DFT results

HSE06 predicts that TiHf₂Ba₃O₉ (P4/mmm) has a calculated bandgap of 3.20 eV.